a-Ga2O3, Ga atom (neighbours O at 1.85, 1.86 and 1.94 Å; H at 1.49 Å; nearest metal Ga at 2.91 Å; 1.49 Å from the defect) at interstitial H (charge -1; as H on metal; nearest metals Ga at 1.5 Å, Ga at 2.5 Å, Ga at 2.8 Å, Ga at 3.2 Å and Ga at 3.4 Å) / LAK ΔSCF on r2SCAN geometries (remark: not checked against measurements; a learned potential made the glass; usually not the lowest form at this charge; without the cell's charged background, about 0.2 eV higher per unit of positive charge) / Ga 2p core-level binding energy shift relative to the Ga average in the defect-free film -0.45 eV
H interstitial at the asymmetric Σ75 (3 -4 0)/(2 -11 10) grain boundary in bcc Mo (52.2°), 210 sites prescreened with a machine-learned potential, this one at rank 148 from the most stable, 0.67 solute atoms per square nanometre / r2SCAN / minimum H–Mo separation 1.82 Å / Q_Bader of solute H -0.55 e / V_Vor of solute H 9.2 Å3
ordered Hf0.5Zr0.5O2 (Pc), (Y_Zr–F_O) defect complex, polar orthorhombic phase, Hf and Zr in alternate (001) planes, charge -1, spin 1/2, on the O site with 1 Hf and 2 Zr at a mean 2.11 Å, about C1 symmetry, nucleus: F with 1 Zr at 2.19 Å, 1 Hf at 2.21 Å and 1 Y at 2.34 Å, part of the defect, 2.19 Å from the atom with the most spin / DD-PBE0 on HSE06 geometries (remark: this charge is never the stable one) / ¹⁹F isotropic hfc constant -4.26 MHz / axial component b of the fluorine-19 hyperfine interaction (A∥ = a_iso + 2b) 9.43 MHz / spin density integrated over the atom's Voronoi cell 0.019 electrons
hydroxyl-terminated monoclinic-phase ZrO2(001) carrying 7.5 bridging OH groups per nm², after 3.7 OH groups per nm² were each replaced by one Br, reaction OH(surface) + HBr(g) → Br(surface) + H2O(g), surface unit cell of 1.07 nm² / HSE06//r2SCAN+rVV10 (remark: not checked against measurements) / mean differential reaction energy over the range from zero to this coverage -0.01 eV / mean energy of reaction for raising the coverage from 1.9 per nm² to this value 0.02 eV
Ir(111), with a quarter layer of O in fcc hollows (2×2), C atom (bonded to 2 H, N and C; C-N 1.39 Å, C-C 1.51 Å) of intact adsorbed SiH3(NEt2), coverage 0.98 per nm² / RPBE ΔSCF on r2SCAN+rVV10 geometries (remark: not checked against measurements; at best metastable, as a reacted form is lower) / core-level C 1s binding-energy shift (relative to C bonded to 2 H, N and C in gaseous SiH3(NEt2), after adding the adsorbate-free surface's work function) -1.03 eV
Ge (germanium) (Fd-3m), Ge-site S impurity at the 30-degree Shockley partial dislocation, Burgers vector 1/6⟨112⟩, line along ⟨110⟩, glide plane (111), core structure: glide set, with its core atoms paired along the line, one defect per 16.1 Å of line / HSE06 on r2SCAN geometries (remark: the same calculation in r2SCAN missed its lab check in Si; an electronic state is unsure) / defect–dislocation binding energy at midgap EF, q = 0 at the core and q = +1 in the bulk, positive for attraction 1.23 eV / Eb to the dislocation (q = 0, Eb > 0 attractive) 1.28 eV
outward Si diffusion at Cu(100), 1.7 Si atoms/nm², from the most stable site 2.15–4.3 Å below the surface to the most stable surface site / r2SCAN+rVV10 on rescaled rev-vdW-DF2 geometries (remark: not checked against measurements; metastable, as a structure with a displaced host atom lies over 1 eV lower; a whole plane shifted sideways, so it may depend on the slab's size; the saddle leads to a state with a displaced host atom; not the effective barrier, as the route passes a lower minimum that would trap the atom) / saddle-point energy relative to the initial site, ZPE not included 0.09 eV
interstitial B near the interface of SiO2 on Si3N4, 1.1 Å into the amorphous Si3N4 from interface 2, bonded to 1 N + 2 O at charge +3, bonded to 1 N + 1 O + 1 Si at charge -1 / HSE06 (remark: one site in one model; a metastable level; includes a wider rearrangement of the stack; not converged with the cell's size; this method missed its lab check) / E(0/-1) − EV, with EV of amorphous Si3N4 1.05 eV / (0/-1) charge transition level below the CBM of amorphous Si3N4 3.40 eV / E(0/-1) − EV, with EV of amorphous SiO2 3.38 eV / (0/-1) charge transition level below the CBM of amorphous SiO2 4.09 eV